Formula & Symmetry & Case & Method & Remark & Result \\
\hline
c-In2O3 & - & (V_{In}–Zn_{In}) defect complex, in its lowest form at each charge & HSE06 & the supercell may bias an open shell's anisotropy; not checked against measurements & biaxial strain coefficient of the defect formation energy ((001) plane, tensile positive), lowest value over all orientations, charge state -1, Fermi energy at the valence-band edge -23 meV/%; upper bound over defect orientations of the formation energy change per unit tensile biaxial strain in the (001) plane, charge -1, Fermi level at VBM 49 meV/%; strain derivative of the defect formation energy for uniaxial stress along [110] (tensile strain positive), charge state -1, EF at the VBM, minimum over defect orientations -44 meV/%; max. dE_f/dε over orientations (uniaxial stress ∥ [110], tensile ε > 0, q = -1, EF = E_VBM) 78 meV/% \\
monoclinic HfO2 & P21/c, no. 14 & (Ti_{Hf}–F_{O}) defect complex, charge -1, spin 1, on the O site with 3 Hf at a mean 2.08 Å, about C1 symmetry, nucleus: O with 3 Hf at 2.10 to 2.19 Å and 1 Ti at 2.23 Å, 2.23 Å from the atom with the most spin & DD-PBE0 on HSE06 geometries & - & isotropic ¹⁷O hyperfine constant A_iso 1.75 MHz; anisotropic part b of the ¹⁷O hyperfine interaction (A∥ = a_iso + 2b) -1.00 MHz; spin density integrated over the atom's Voronoi cell 0.042 electrons \\
amorphous indium-zinc oxide (1:1 In:Zn) & - & O atom (bonded to 1 In and 2 Zn; to 2 In and 2 Zn without the defect; 2.90 Å from the defect) at an O vacancy (charge 0; the missing O was bonded to 1 In and 2 Zn; nearest metals In at 1.2 Å, Zn at 1.8 Å, Zn at 1.8 Å, In at 3.4 Å and Zn at 3.5 Å) & LAK on r²SCAN geometries & such values missed their lab check; a learned potential made the glass & ¹⁷O C_Q 3.25 MHz \\
bare Ir(100) surface & - & recoil ejection of Ir from the surface, kick along the outward normal to the Ir atom, which has 8 Ir-Ir bonds to the surface and is outermost, 1.18 nm² cell at 0 K, one trajectory after a recoil of 9.032 eV & r²SCAN molecular dynamics & - & Ir restoring force (t = 17.32 fs) 3.24 eV/Å; Ir restoring force (t = 37.23 fs) 2.20 eV/Å; Ir restoring force (t = 59.12 fs) 3.11 eV/Å; Ir restoring force (t = 79.94 fs) 2.91 eV/Å; Ir restoring force (t = 109.92 fs) 2.32 eV/Å; Ir restoring force (t = 145.58 fs) 1.57 eV/Å \\
rutile TiO2 supercell (16 formula units) with 1 Ga and 1 Sb substituting for Ti atoms & - & lowest arrangement found, stress-free, space group Fmm2 & DD-PBE0 on r²SCAN+rVV10 geometries & not checked against measurements & theoretical E_gap 3.04 eV \\
hafnium zirconium oxide (HfZrO4) & Pc, no. 7 & (V_{O}–V_{O}) defect complex, on the O site with 2 Hf + 2 Zr neighbours at a mean 2.19 Å and the O site with 2 Hf + 2 Zr neighbours at a mean 2.19 Å, net spin 1 μB at charge -1 and 0 μB at charge -2, in a metastable form at charge -2 & HSE06 & one charge is never the lowest (negative U); such barriers missed their lab check, and real ones can be far lower & classical barrier for electron capture at charge state -1 (configuration-coordinate diagram) 0.01 eV; Eb (Marcus), electron capture, q = -1 0.02 eV \\
an adatom of Cl on free-standing monolayer BiOCl & - & - & r²SCAN+rVV10 & such values missed their lab check & (−1/0) acceptor level above the valence band 1.03 eV; (−1/0) acceptor level below the conduction band 2.17 eV; absolute (0/-1) transition level (vacuum level = 0) -6.68 eV \\
the reaction Al(CH3)2Cl* → Al(CH3)Cl* + CH3* on Al/Ni-terminated NiAl(110) precovered with 1.2 iPr-dad per nm² & - & 1.64 nm² cell, iPr-dad: 1,4-diisopropyl-1,4-diazabutadiene & r²SCAN+rVV10//rev-vdW-DF2 & the same calculation in rev-vdW-DF2 missed its lab check on clean surfaces' barriers & activation energy from the adsorbed reactant 0.37 eV; TS energy vs. gas-phase reactant -1.15 eV \\
S diffusion along the coincidence interface of Rh(111) with N-terminated wurtzite AlN(000-1) & - & matched at 4:3 surface cells, rotated by 30°, AlN strained by -0.1% and -0.1% & RPBE & the same calculation in r2SCAN missed its lab check; an idealized interface & energy penalty for substitutional occupancy by S relative to its most stable state there 0.00 eV \\
gaseous SnMe(NMe2)3 & - & name: tris(dimethylamido)(methyl)tin & G0W0@ωB97X-D3(BJ)//ωB97X-D3(BJ) & not checked against measurements & ionization energy of occupied level 8, counted from the highest, degenerate levels grouped 13.6 eV; ionization energy of occupied level 9, counted from the highest, degenerate levels grouped 14.3 eV; ionization energy of occupied level 10, counted from the highest, degenerate levels grouped 14.7 eV; ionization energy of occupied level 11, counted from the highest, degenerate levels grouped 14.7 eV; ionization energy of occupied level 12, counted from the highest, degenerate levels grouped 15.2 eV; ionization energy of occupied level 13, counted from the highest, degenerate levels grouped 15.6 eV \\
CH3O adsorbed on the Mo(110) surface precovered with 8.9 × 10^14 Cl atoms/cm² & - & 1.12 nm² cell & optB88-vdW//rev-vdW-DF2 & the same calculation in rev-vdW-DF2 missed its lab check on clean surfaces; the layer rearranges into a higher form than its reference, and a lower one may exist & formation energy taking CH4(g), H2O(g) and H2(g) as reference states 0.34 eV; adsorption energy relative to that on the clean surface (positive = destabilized) 0.97 eV \\
the gas-phase reaction WCl5 + Si(NH2)(OSiH3)3 → W(NHSi(OSiH3)3)Cl4 + HCl & - & second reactant: a molecular model of an amino group on oxide; surface modeled: silicon oxynitride & ωB97X-D3(BJ) & - & reacting W-Cl bond length in reactant 1 2.30 Å; Mayer bond order of the first reactant's reacting tungsten–chlorine bond 1.10; Hirshfeld charge q_W in reactant 1 0.51 e; d(H–N) of the reacting bond in the second reactant 1.01 Å; MBO of the reacting H–N bond in reactant 2 0.93 \\
H-terminated Si(100)-(2×1) with one H per dimer atom & - & reaction Si-H* + InCl3 → Si-InCl2* + HCl (ligand exchange on a hydrogen-ended surface), 1.18 nm² cell & r²SCAN+rVV10 & its k-points omit Γ, so the gap may be too wide & highest occupied level of the slab relative to the vacuum level before the reaction -5.26 eV; position of the initial slab's lowest empty electronic state relative to E_vac -3.56 eV \\
bare, unpassivated (110) InP & - & F atom (bonded to C; one of 6 alike) of intact adsorbed hexafluoroacetylacetone (enol), coverage 0.68 per nm² & HSE06 ΔSCF on r²SCAN+rVV10 geometries & not checked against measurements & F 1s binding energy shift with respect to F bonded to C in Hhfac vapor, average of 6 like atoms -1.93 eV \\
amorphous indium-gallium oxide (1:5 In:Ga) & - & O atom (bonded to 2 In and 1 Ga at 1.88 to 2.20 Å), defect-free, quenched sample 6 & r2SCAN & such values missed their lab check; a learned potential made the glass & ¹⁷O C_Q 6.18 MHz; asymmetry parameter η of the electric field gradient tensor 0.49 \\
Ga2O3 with an amorphous structure & - & 72 Ga atoms, defect-free, quenched sample 8 & HSE06 on r²SCAN geometries & such values missed their lab check; a learned potential made the glass & average absolute nuclear quadrupole coupling constant C_Q of ⁷¹Ga across all sites 17.6 MHz; average absolute ⁷¹Ga NQCC (C_Q) across the 38 sites bonded to 4 O atoms 18.0 MHz; average absolute ⁷¹Ga NQCC (C_Q) across the 28 sites bonded to 5 O atoms 18.0 MHz; average absolute ⁷¹Ga NQCC (C_Q) across the 6 sites bonded to 6 O atoms 13.5 MHz \\
ScAl7N8 & Cm & Pt on Sc's site, an ordered alloy & HSE06 & - & nearest-neighbor Pt-N distance (charge state +3) 1.90 Å; displacement of Pt from the lattice site in charge state +3 0.11 Å; nearest-neighbor Pt-N distance (charge state +2) 1.95 Å; displacement of Pt from the lattice site in charge state +2 0.13 Å; nearest-neighbor Pt-N distance (charge state +1) 2.00 Å; displacement of Pt from the lattice site in charge state +1 0.06 Å \\
clean Si0.5Ge0.5(001)-2×1 slab & - & band of the antisymmetric Ge-H stretch of GeH3 bonded to Si (one mode per cell) at the reacting site after the step GeH4(g) → GeH3* + H* (at the two atoms of one dimer (bare Si and bare Si)), 2.5 nm² cell & r²SCAN+rVV10 & not checked against measurements; the product may have lower forms & IR intensity per cell with the field normal to the surface 0.6 km/mol \\
hydroxylated monoclinic ZrO2(-111), with 4.5 bridging OH per nm² & - & Ta atom (bonded to 5 N, and to O of the surface) of intact adsorbed Ta(NMe2)5, coverage 0.75 per nm² & PBEsol ΔSCF on r²SCAN+rVV10 geometries & not checked against measurements; at best metastable, as a reacted form is lower; a bond of the surface opens; less sure for a transition metal in a compound & Ta 4f7/2 core-level binding-energy shift relative to Ta with 5 N neighbours in gaseous PDMAT -0.84 eV \\
amorphous gallium-zinc oxide (1:2 Ga:Zn) & - & O vacancy holding one H (charge -1; with two electrons trapped on metals) & r2SCAN & not checked against measurements; a learned potential made the glass; with the core hole its sign may differ; some sites may ionize in a larger cell; some sites include a lasting rearrangement of the glass; most sites are probably less stable than at charge +1 & 1σ spread over 23 sites of the initial-state O 1s core-level shift, site-averaged over O atoms within 4 Å of the defect, relative to those atoms without the defect 0.09 eV \\
W/Ru(0001) (single W adatom, 0.25 ML N) & - & - & transition-state theory on PBEsol & not checked against measurements; the added element's arrangement is assumed & site-to-site jump frequency per path along the easiest direction at 25 °C 0.10 s⁻¹; site-to-site jump frequency per path along the easiest direction at 100 °C 51 s⁻¹; site-to-site jump frequency per path along the easiest direction at 250 °C 62000 s⁻¹; site-to-site jump frequency per path along the easiest direction at 400 °C 3.1e+06 s⁻¹ \\
a-SiO2 with 4.1 surface OH sites per nm² & - & band of the Si-O stretch of O bonded to Hf and Si (the lower in wavenumber of 2 such; one mode per cell) at the reacting site after the step O-H* + O-Hf(OH)3* → (O)2Hf(OH)2* + H2O (earlier: HfCl4 binds at O-H and loses Cl as HCl, then H2O replaces the grafted group's Cl with OH, releasing HCl (three times)), 1.5 nm² cell & rev-vdW-DF2 & one small patch, and a learned potential made the glass; the product may have lower forms & mean length of the bonds involved in the stretch 1.614 Å \\
an O vacancy in amorphous In-Ge oxide (In:Ge = 5:1) & - & - & r2SCAN & a learned potential made the glass; not checked against measurements & SD over sites of the lowest one-hop vacancy diffusion barrier, charge state +2 0.30 eV \\
amorphous In-Ga oxide (In:Ga = 1:2) & - & H atom (neighbours Ga at 1.58 Å (which has 3 O), Ga at 2.13 Å (3 O); nearest O at 2.58 and 2.76 Å) at an O vacancy holding one H (charge 0; as H on metal; the missing O was bonded to 1 In and 2 Ga; nearest metals Ga at 1.8 Å, Ga at 1.9 Å, In at 2.5 Å, In at 3.3 Å and Ga at 3.4 Å) & r2SCAN & a learned potential made the glass; this form is never the stable one in HSE06 & s-channel spin population in the atom's projector augmented-wave sphere 0.015 electrons \\
a-In–Ga–Zn–O with cation ratio In:Ga:Zn = 3:2:1 & - & O atom (bonded to 2 In and 2 Ga; to 2 In and 1 Ga without the defect; 3.28 Å from the defect) at an O vacancy holding two H (charge 0; as two H on metals; the missing O was bonded to 2 In, 1 Ga and 1 Zn; nearest metals Zn at 1.7 Å, Ga at 2.0 Å, In at 2.8 Å, In at 2.8 Å and In at 3.2 Å) & HSE06 on r²SCAN geometries & such values missed their lab check; a learned potential made the glass; includes a lasting rearrangement of the glass & ¹⁷O C_Q -1.84 MHz \\
H-covered diamond(111) & - & neutral N atom on C's site, 0.88 nm² cell & r²SCAN+rVV10 & a carrier lies partly on the slab's underside; includes a rearrangement of the surface; charges from the smooth valence density & Bader charge of the N atom (in the second atomic layer) -1.10 e; Bader charge of the N atom (in the third atomic layer) -1.04 e \\
added Ru atom in a-TiSi2O6 & - & charge -1, Fermi level at mid-gap, mean over cells' lowest sites & DD-PBE0 on r²SCAN geometries & not checked against measurements; a learned potential made the glass & formation energy with μ_Ru set to the energy of an isolated Ru atom 0.51 eV \\
gas-phase dissociative ionization e⁻ + Sc(NMe2)2(OH) → Sc(NMe2)(OH) + NMe2⁺ (rearranged) + 2 e⁻ & - & - & PBE0-D3(BJ)//ωB97X-D3(BJ) & not checked against measurements & minimum energy thermochemically required for the reaction at 0 K 9.46 eV \\
clean (10-10)-oriented AlN surface & - & reaction AlCl3(g) → AlCl2* + Cl* (dissociative adsorption; AlCl2 goes to the N atom and Cl to the Al atom) at two top atoms that face each other across a trough (bare Al and bare N), 1.23 nm² cell & r²SCAN+rVV10 & - & change in zero-point energy from the adsorbed initial state to the transition state -0.01 eV; zero-point vibrational energy (ZPVE) correction to the transition state energy with respect to the isolated reactants 0.01 eV; ΔZPE of adsorption prior to reaction 0.02 eV; ZPVE correction to the reaction energy from separated reactants to the product 0.01 eV \\
amorphous indium-gallium oxide (2:1 In:Ga) & - & O atom (neighbours Ga at 2.04 Å (which has 5 O), In at 2.25 Å (6 O), In at 2.28 Å (6 O), In at 2.32 Å (6 O)), defect-free, quenched sample 6, 1 eV broadening, energy scale calibrated to ZnO's measured peak & LAK with a full core hole on r²SCAN geometries & such values missed their lab check; a learned potential made the glass & E_onset (O K-edge, σ = 0.25 Mb) 531.48 eV; O K-edge absorption centroid position in the 528–548 eV window 537.99 eV; O K-edge XAS peak position (1st of 2 peaks) 533.6 eV; O K-edge absorption peak energy (2nd of 2 peaks) 538.0 eV \\
surface step HI* + O* → OH* + I* on Si-terminated HfSi(210) (axes b < c < a) & - & - & rev-vdW-DF2 & - & dTS(I-H), breaking bond 1.68 Å; H-O bond length in the transition state (forming bond) 1.77 Å; abs(ν_imag) at the TS, rigid slab 417 1/cm; Bader charge on the adsorbate in the transition state (net) -1.44 e; zero-point energy correction to the forward activation energy -0.02 eV \\
Si-O bond breaking by H3PO4(aq) in SiO2 modeled as a Si(OH)F2-OSiH3 cluster & - & 2 further explicit waters, etchant at 1 mol/L, associative path & PBE0-D3(BJ)/SMD//B3LYP-D4 & this method missed its lab check; the change with temperature is unreliable & decadic logarithm of the Eyring–Polanyi rate per bond in s⁻¹ at 80 °C with etchant at 1 mol dm⁻³ 4.5; decadic logarithm of the Eyring–Polanyi rate per bond in s⁻¹ at 160 °C with etchant at 1 mol dm⁻³ 4.4 \\